Computed values

Within r²SCAN on r²SCAN+rVV10 geometries, one NH3 molecule in a-GeS₂ (at one cell's bottleneck, in a ring of 9 Ge and 9 S atoms, centred 2.21 Å from the nearest atom of the undisturbed glass, closest contact N to Ge 2.17 Å) (remark: not checked against measurements; a learned potential made the glass; a lower path may be missing; the top is approximate, as no saddle converged) is found to have a barrier to permeation (highest point of the easiest path through the glass, relative to the free gas) of 0.06 eV and a barrier to diffusion (highest point of the easiest path through the glass, relative to the lowest site) of 1.10 eV.
Within HSE06, an O vacancy near the interface of SiO₂ on the polar faces of Al₀.₂₅Ga₀.₇₅N (1.0 Å into a-SiO₂ from interface 1, where SiO₂ meets the metal-polar (0001) face of Al₀.₂₅Ga₀.₇₅N) (remark: one site in one model; a metastable level; this method missed its lab check) is found to have a transition level above valence band of Al0.25Ga0.75N (+1/0) of 1.85 eV.
the reaction SiH3CH3* → CH3* + SiH3* on Si-terminated MnP-type RhSi(011) (axes b < a < c) precovered with 4.4 PF3 per nm² (1.58 nm² cell) was studied in RPBE//rev-vdW-DF2 (remark: not checked against measurements), where its reaction energy (each species adsorbed separately) equals 0.71 eV.
Within PBEsol, the band of the Si-O stretch of OH bonded to Si (the lower in wavenumber of 2 such; one mode per cell) at the reacting site before the step O-H* + O-SiH3* → (O)2SiH2* + H2 (earlier: SiH3(NiPr2) binds at O-H and loses NiPr2 as HNiPr2) on a-SiO₂ (4.1 OH/nm²) (supercell cross-section 1.5 nm²) (remark: such values missed their lab check in r2SCAN+rVV10; one small patch, and a learned potential made the glass) is found to have a harmonic wavenumber of 908 cm-1.
Within PBEsol, a single adatom of Mo on Al(111) with one quarter of its top-layer sites taken by Ag (remark: the same calculation in r2SCAN+rVV10 missed its lab check on metal adatoms; the adatom is metastable, as it's lower once it enters or rearranges the surface; functionals disagree on its spin; the added element's arrangement is assumed) is found to have an adsorption energy from the free atom (negative if bound) of -3.156 eV.
Within HSE06 on r²SCAN geometries, a Ga atom (bonded to 4 O at 1.81 to 1.89 Å) in amorphous In-Ga-Zn-O (In:Ga:Zn = 2:1:3) (melt-quench model no. 6, without defects) (remark: such values missed their lab check; a learned potential made the glass) is found to have a quadrupole coupling C_Q of ⁷¹Ga of 16.1 MHz.
A Zn–C defect pair (ZnAl–CO) in alpha-aluminum oxide (R3̄c, #167) (charge +2, spin 1/2, about C1 symmetry, nucleus: O with 3 Al at 1.79 to 1.91 Å, 2.59 Å from the atom with the most spin) was studied in PBEsol on HSE06 geometries, where its isotropic ¹⁷O hyperfine coupling a equals -15.8 MHz, its axial ¹⁷O hyperfine coupling b (A∥ = a + 2b) equals -8.06 MHz, its quadrupole coupling eQVzz/h of ¹⁷O equals 2.35 MHz and its net spin on the atom (in its Voronoi cell) equals 0.050 electrons.
Within RPBE on r²SCAN+rVV10 geometries, a wurtzite-type AlN(0001) capacitor with Ti-terminated TiN(111) electrodes at zero bias (8 cation planes thick, rock-salt TiN strained to fit the film, abrupt single-domain model, with 1 N added for each outermost cation at its top interface, at the top electrode) (remark: the same calculation in r2SCAN+rVV10 missed its lab check; an electrode reconstructed; includes any change in the interface's bonding) is found to have a change in the electron barrier on polarization switching (pointing away from the electrode minus toward it) of 0.68 eV.
the surface reaction ZrCpCl3* + AlH₂* → ZrCpCl2* + AlH₂Cl* on the Al-terminated (110) surface of D0_23 ZrAl₃ was studied in optB88-vdW//rev-vdW-DF2 (remark: this method puts whole depositions too far uphill), where its reaction energy (each species adsorbed separately) equals -0.64 eV.
Within RPBE//rev-vdW-DF2, the SiH₂I₂* → SiHI₂* + H* step on Si-terminated CoSi₂(111) at a 1,4-diisopropyl-1,4-diazabutadiene (iPr-dad) precoverage of 0.7 nm⁻² (1.49 nm² cell, iPr-dad: 1,4-diisopropyl-1,4-diazabutadiene) (remark: not checked against measurements) is found to have a reaction energy (each species adsorbed separately) of -0.97 eV.
the dissociation of adsorbed SiF₃CH₃ into adsorbed SiF₂CH₃ and adsorbed F on the Si-terminated (021) surface of ZrSi₂ (c < a < b setting) was studied in RPBE//rev-vdW-DF2 (remark: DFT didn't follow the whole path; the reactant is unbound in this method, so this means little), where its activation barrier from the adsorbed reactant equals 0.80 eV.
Br on O's site in α-MoO3 (Pnma) (on the 4c site with 1 Mo neighbours at a mean 1.67 Å) was studied in r²SCAN+rVV10 (remark: a lower state may be missing), where its unpaired electrons (charge +1) equals 0.0 and its unpaired electrons (charge 0) equals 1.